DFT results

According to r²SCAN, D022 WNi3 has a volume of 11.6 Å³ per atom.
According to r2SCAN+rVV10 with HSE06 band edges, the perovskite Ti3AlC(100)/rock-salt MgO(100) interface (remark: this method failed a lab check: a barrier's change between two metals on one substrate) has an electron barrier of 2.19 eV and a hole barrier of 4.51 eV.
At the r2SCAN+rVV10 level, an orthorhombic AlTaO4(010)/tetragonal GeO2(100) junction, fit 2 shows a work of separation of 0.667 J/m², a shortest distance across of 1.79 Å and an interface dipole of -0.403 eV.
At the r2SCAN+rVV10 level, a fcc Al(100)/cubic MgTe2(100) junction (remark: this method failed a lab check: work of separation) shows a work of separation of 0.721 J/m².
At the r2SCAN+rVV10 level, P6222 NbGe2(10-10) on P4/nmm AgLaOS(001), fit 2 shows a shortest distance across of 2.40 Å and an interface dipole of -0.113 eV.
At the r2SCAN+rVV10 with HSE06 band edges level, rhombohedral RbSmS2(10-14) deposited on cuprite Cu2O(110) (remark: 4f levels left out) shows a valence offset (film less substrate) of -0.929 eV and a conduction offset (film less substrate) of 0.208 eV.
According to r2SCAN+rVV10, I41/amd Sn(110) on P4/mmm BaNb4O6(100), fit 3 has a work of separation of 1.71 J/m², a shortest distance across of 2.81 Å and a contact potential of 1.22 eV.
According to HSE06 with spin–orbit coupling, the GaAsP (P fraction 0.125)–AlGaAs (Al fraction 0.5625) heterointerface (substrate: GaAs(001)) has an electron barrier from the first layer into the second of 0.261 eV, a hole barrier from the first layer into the second of 0.294 eV, a computed first layer's gap of 1.40 eV and a computed second layer's gap of 1.96 eV.
According to r2SCAN+rVV10, a tetragonal AgLaOS(102)/cubic InP(110) junction has a work of separation of 0.824 J/m², a shortest distance across of 2.23 Å and an interface dipole of -0.941 eV.
According to r2SCAN+rVV10 with HSE06 band edges, the monoclinic Pt3Si(110)/rhombohedral ScCl3(0001) interface (remark: this method failed a lab check: a barrier's change between two metals on one substrate) has an electron barrier of 1.21 eV and a hole barrier of 3.95 eV.
At the r2SCAN+rVV10 level, a cubic Cs2TeBr6(100)/kesterite Cu2ZnSnS4(100) junction, fit 2 shows a work of separation of 0.124 J/m².
At the r2SCAN+rVV10 level, Pnma Ir3Si4(100) on P63mc CdS(10-10) (remark: this method failed a lab check: work of separation) shows a work of separation of 1.28 J/m².
According to r²SCAN, tetragonal Ti2B [I4/mcm] has a shear modulus of 99 GPa and a Young's modulus of 249 GPa.
At the r2SCAN+rVV10 with HSE06 band edges level, orthorhombic PtGeSe(010) deposited on cubic ZnGa2O4(100) shows a valence offset (film less substrate) of 3.53 eV and a conduction offset (film less substrate) of 0.0127 eV.
At the r2SCAN+rVV10 with HSE06 band edges level, cubic CaTe(100) deposited on orthorhombic Sr2Ge(100) shows a valence offset (film less substrate) of -1.80 eV and a conduction offset (film less substrate) of -0.564 eV.
At the r²SCAN level, triclinic Zr6CuO [P-1] shows a mass that the first step takes up as Mg of 7.8 %.